Simulation summary

* C on O's site with added H near the interface of amorphous SiO2 on amorphous InGaZnO4, 2.5 Å into the amorphous InGaZnO4 from interface 2: DFT-HSE06 (remark: one site in one model; one charge is only metastable; the glass itself may hold the carrier; includes a wider rearrangement of the stack; an unsure charge correction; this method missed its lab check) (+3/+2) charge transition level above the a-InGaZnO4 VBM 2.92 eV
* N_O-F complex near the a-Al2O3/a-InGaZnO4 interface, 0.2 Å deep in a-InGaZnO4, measured from interface 1: DFT-HSE06 (remark: one site in one model; a metastable level; the glass itself may hold the carrier; its depth differs with its charge; this method missed its lab check) (+1/0) charge transition level above the a-InGaZnO4 VBM 2.05 eV, (0/-1) charge transition level above the a-InGaZnO4 VBM 2.26 eV
* O interstitial near the amorphous HfO2/amorphous InGaZnO4 interface, a-InGaZnO4, distance to interface 1: 1.6 Å, bonded neighbors at q = 0: 1 In, 1 O, 1 Zn, at q = -2: 1 Hf, 1 In, 1 Zn: DFT-HSE06 (remark: one site in one model; a metastable level; the glass itself may hold the carrier; this method missed its lab check) (0/-1) charge transition level above the a-InGaZnO4 VBM 2.38 eV, EC − Et (0/-1, a-InGaZnO4) 0.25 eV, (0/-1) charge transition level above the a-HfO2 VBM 2.12 eV, EC − Et (0/-1, a-HfO2) 3.43 eV